Computed values

SrPtGa₆ (P4/mmm) by r2SCAN → mean Bader charge (Sr) 1.36 e, mean Bader charge (Pt) -1.38 e, mean Bader charge (Ga) 0.00 e